Simulation summary

Compound	Functional	Remark	Result
interface between W (110) and HfO₂ (110) (polar orthorhombic hafnia type)	r2SCAN+rVV10 with HSE06 band edges	-	electron injection barrier 2.30 eV
Zn (101̄0) contact to arsenene monolayer	r2SCAN+rVV10 with HSE06 band edges	this method failed a lab check: a barrier's change between two contacts, against spectra	electron injection barrier 0.767 eV; hole injection barrier 1.34 eV
interface between Au and In₂AsP (110)	r2SCAN with HSE06 band edges	this method failed a lab check: a barrier's change between two contacts on one III–V crystal; this method failed a lab check: a barrier's change between two nitrides or other such compounds on Si or Ge	electron injection barrier 0.106 eV; hole injection barrier 0.645 eV
film of ScPt (110) [Pm3̄m] on SiGe (110) [F4̄3m]	r2SCAN+rVV10 with HSE06 band edges	this method failed a lab check: a barrier's change between two metals on one substrate	electron injection barrier 0.636 eV; hole injection barrier 0.373 eV
film of NiSi (011) [Pnma] on MgSiN₂ (100) [Pna2₁]	r2SCAN+rVV10 with HSE06 band edges	this method failed a lab check: a barrier's change between two metals on one substrate	electron injection barrier 2.68 eV; hole injection barrier 2.91 eV
P63/mmc Co(0001) on P63/mmc WS2(0001)	r2SCAN+rVV10 with HSE06 band edges	this method failed a lab check: a barrier's change between two metals on one substrate	electron injection barrier 0.647 eV; hole injection barrier 0.857 eV
film of Pt (111) [Fm3̄m] on Ge₂Sb₂Te₅ (0001) [P3̄m1]	r2SCAN+rVV10 with HSE06 band edges	this method failed a lab check: a barrier's change between two metals on one substrate	electron injection barrier 0.203 eV; hole injection barrier 0.130 eV
amorphous Al₀.₉Zn₀.₁O₁.₄₅/GaN gate stack	r2SCAN with hybrid band edges	a learned potential made the glass; this method failed a lab check: barrier for electrons	conduction band offset Ec(Al₀.₉Zn₀.₁O₁.₄₅) − Ec(GaN) 2.26 eV
film of V₃B₂ (100) [P4/mbm] on AlGa₃N₄ (010) [Cm] [wurtzite (11-20)]	r2SCAN+rVV10 with HSE06 band edges	this method failed a lab check: a barrier's change between two metals on one substrate	electron injection barrier 1.01 eV; hole injection barrier 2.72 eV
film of Nb₂Se (001) [C2/m] on BeO (101̄0) [P6₃mc]	r2SCAN+rVV10 with HSE06 band edges	this method failed a lab check: a barrier's change between two metals on one substrate	electron injection barrier 4.88 eV; hole injection barrier 4.71 eV
film of PtCoO₂ (0001) [R3̄m] on RbLaS₂ (0001) [R3̄m]	r2SCAN+rVV10 with HSE06 band edges	this method failed a lab check: a barrier's change between two metals on one substrate	electron injection barrier 3.06 eV; hole injection barrier 0.371 eV
film of Pd₇Se₂ (100) [P2₁/c] on La₂O₂S (0001) [P3̄m1]	r2SCAN+rVV10 with HSE06 band edges	this method failed a lab check: a barrier's change between two metals on one substrate	electron injection barrier 2.18 eV; hole injection barrier 1.90 eV
film of Ti₅Al₂C₃ (0001) [R3̄m] on Ba₂HfS₄ (001) [I4/mmm]	r2SCAN+rVV10 with HSE06 band edges	this method failed a lab check: a barrier's change between two metals on one substrate	electron injection barrier -1.40 eV; hole injection barrier 3.02 eV
film of HfC (100) [Fm3̄m] on Lu₂Si₂O₇ (010) [C2/m], coincidence cell 2	r2SCAN+rVV10 with HSE06 band edges	this method failed a lab check: a barrier's change between two metals on one substrate	electron injection barrier 2.78 eV; hole injection barrier 3.94 eV
film of Fe₂B (001) [I4/mcm] on Cu₂ZnGeS₄ (001) [I4̄2m]	r2SCAN+rVV10 with HSE06 band edges	this method failed a lab check: a barrier's change between two metals on one substrate	electron injection barrier 0.904 eV; hole injection barrier 0.758 eV
interface between In (101) and Zr-terminated orthorhombic perovskite-type SrZrO₃ (010)	r2SCAN+rVV10 with HSE06 band edges	-	electron injection barrier 1.52 eV